Calculations on VW2MoSe8 in P3m1 with PBE+D3(BJ) yield a net moment of 0.1 μB/atom.

Calculations on PtRuMn6C2 in P4/mmm with LDA (remark: doubtful) yield a net moment of 0.6 μB/atom.

With PBEsol, we obtain for MnRh in Pm-3m a net moment of 2.0 μB/atom.

With PBE, we obtain for CoRh in Pm-3m a net moment of 1.6 μB/atom.

With PBEsol, we obtain for Al2TiCo in R3m (using the CoCuAl2 cell parameters) a net moment of 0.0 μB/atom.

With PBEsol, we obtain for NiCoHfSi2 in I-4m2 (+1% strain along [110], no Poisson relaxation) a net moment of 0.1 μB/atom.

Calculations on Cr2SeTe in Amm2 (-0.75% biaxial strain in the (100) plane) with LDA yield a net moment of 0.0 μB/atom.

With r2SCAN, we obtain for SnVTe4 in P3m1 (ferromagnetic) a net moment of 0.3 μB/atom.